Simulation summary

According to r²SCAN+U, CaCdMn11Al7Si11O44(AsO4) (P1) (metal: Ag) has a reductive stability limit versus silver metal of 0.00 V and a Q_red (first step, Ag uptake) of 0 mAh/g.
At the DFT-PBEsol level, Y3BiO6 (Ia-3) shows a G of 56 GPa and a Young's modulus of 150 GPa.